Calculated properties

Calculations on HgGaBr (P3m1) (on the lattice of HgGaCl) with rev-vdW-DF2 yield an avg. NN distance rNN of 2.909 Å and an avg. NN distance at the Br site (3 neighbors) of 2.889 Å.

Calculations on germanium monoselenide (GeSe) (P2₁/m) (at the lattice parameters of GeS) with rVV10 yield an avg. NN distance rNN of 2.593 Å and an avg. NN distance at the Se site (3 neighbors) of 2.621 Å.

With DFT-PBEsol, we obtain for YCoSi₂ (Cmcm) (at the lattice parameters of LaCoSi₂) an avg. NN distance rNN of 2.509 Å and an avg. NN distance at the Y site (15 neighbors) of 3.169 Å.

Calculations on hexagonal cadmium(II) telluride ((112̄0) biaxial strain, ε∥ = +3%, ε⊥ = 0) with DFT-HSE06 yield an avg. NN distance rNN of 2.889 Å, a minimum distance from Cd to its nearest neighbors of 2.889 Å and a maximum distance from Cd to its first-shell neighbors of 2.916 Å.

With DFT-r2SCAN, we obtain for BaAuO₂ (P6₃/mmc) (sheared by +1.12% between the [0001] and [112̄0] axes) an avg. NN distance rNN of 2.102 Å, a minimum distance from Au to its nearest neighbors of 1.911 Å and a maximum distance from Au to its first-shell neighbors of 1.911 Å.

Calculations on ordered ZnSe₀.₂₅Te₀.₇₅ (R3̄m) (at the lattice parameters of Sn₄SeTe₃) with DFT-PBEsol yield an avg. NN distance rNN of 2.922 Å and an avg. NN distance at the Zn site (6 neighbors) of 3.123 Å.

With DFT-PBEsol, we obtain for InSnSb₂ (Cmmm) (at the lattice parameters of AuSnSb₂) an avg. NN distance rNN of 2.921 Å and an avg. NN distance at the In site (6 neighbors) of 2.924 Å.

With DFT-r2SCAN, we obtain for Zr₄N₃ (R3̄m) (at the lattice parameters of Ti₄N₃) an avg. NN distance rNN of 2.119 Å and an average distance from the Zr site to its first coordination shell of 2.124 Å.

With DFT-HSE06, we obtain for zinc-blende BeS (F-43m) (+2% biaxial strain in the (110) plane, other dimensions held) an avg. NN distance rNN of 2.120 Å, a minimum distance from S to its nearest neighbors of 2.120 Å and a maximum distance from S to its first-shell neighbors of 2.139 Å.

With DFT-r2SCAN, we obtain for Rh4As4Te3S (Cm) (on the lattice of Rh4As4Se3S) an avg. NN distance rNN of 2.410 Å and an avg. NN distance at the Te site (4 neighbors) of 2.531 Å.

Calculations on Hf2ZrN (Cmmm) (+2.4% uniaxial strain along [010], other dimensions held) with DFT-r2SCAN yield an avg. NN distance rNN of 2.244 Å, a minimum distance from N to its nearest neighbors of 2.182 Å and a maximum distance from N to its first-shell neighbors of 2.430 Å.

Calculations on HfAg (P2₁/m) (at the lattice parameters of HfPd) with DFT-r2SCAN yield an avg. NN distance rNN of 2.705 Å and an avg. NN distance at the Ag site (9 neighbors) of 2.821 Å.